Crystal  Space group  Functional  Remark  Enthalpy of formation [eV per atom]
Ru3Ga  I4/mmm  DFT-LDA  -  0.01
CaO<sub>6</sub>SrZr<sub>2</sub>  No. 65  GGA-PBE  -  -3.27
CoMg3O4  Pm  r²SCAN  doubtful: it includes the strain energy of another functional's geometry  -2.41
LaLuAl2O6  I-42m  DFT-LDA  -  -3.65
LiScSe<sub>2</sub>  No. 74  WC  doubtful: it includes the strain energy of another functional's geometry  -1.60
Si<sub>2</sub>TiV  No. 71  PET-MAD-S 1.6 (machine-learned potential)  -  -0.41
Pt<sub>7</sub>Si<sub>8</sub>Ta  No. 6  GGA-PBEsol  -  -0.68
CdS<sub>2</sub>Sn  No. 160  r²SCAN+rVV10  -  -0.45
Ga<sub>5</sub>PSb<sub>4</sub>  No. 82  PET-MAD-S 1.6 (machine-learned potential)  -  -0.27
Al<sub>2</sub>Ga<sub>2</sub>InSb<sub>5</sub>  No. 160  GGA-PBEsol  -  -0.09
AuBiF<sub>4</sub>  No. 65  DFT-LDA  doubtful: it includes the strain energy of another functional's geometry  -1.63
PbCdSeTe  P3m1  GGA-PBE  -  -0.42
CaO<sub>6</sub>PbTi<sub>2</sub>  No. 121  GGA-PBEsol  doubtful: it includes the strain energy of another functional's geometry  -2.76
Bi<sub>2</sub>GaInS<sub>6</sub>  No. 187  MACE-MPA-0 (machine-learned potential)  -  -0.39
N<sub>2</sub>Ni<sub>2</sub>O<sub>7</sub>  No. 12  PBE+U  -  -0.49
Al<sub>3</sub>B<sub>5</sub>Sb<sub>8</sub>  No. 6  DFT-LDA  doubtful: it includes the strain energy of another functional's geometry  0.41